First-principles data

SevenNet-0 (machine-learned potential) gives the (10$\bar{1}$1) facet of LaYO$_3$ (lanthanum yttriate) (P6/mmm) (d$_{slab}$ = 4.0 Å) a surface energy per unit area of 0.5 J/m^2.